According to RPBE, cobalt at the Σ7 (321)[-111] symmetric tilt grain boundary in body-centered cubic tungsten (areal solute density 1/0.94 nm⁻²) (remark: the same calculation in r2SCAN missed its lab check) has a segregation energy from a substitutional site in bulk W (negative if bound) (most stable site) of -1.12 eV.